Calculated properties

crystal, system, method, remark, principal ²⁷Al hyperfine value (smallest in size) [MHz], principal ²⁷Al hyperfine value (middle in size) [MHz], principal ²⁷Al hyperfine value (largest in size) [MHz]
wurtzite AlN, "O replacing N neighboring Hf replacing Al, charge +1, spin 1/2, about C1 symmetry, nucleus: Al with 3 N at 1.89 to 1.90 Å and 1 O at 2.02 Å, 2.97 Å from the atom with the most spin", hybrid DFT (HSE06), the isotropic part lacks core polarization, 70.9, 71.0, 113
alpha-Al2O3, "Zr replacing Al neighboring Cl replacing O, charge 0, spin 1, about C1 symmetry, nucleus: Al with 6 O at 1.82 to 2.00 Å, 3.72 Å from the atom with the most spin", hybrid DFT (HSE06), the ground state is unsure; the isotropic part lacks core polarization, 10.0, 10.2, 11.8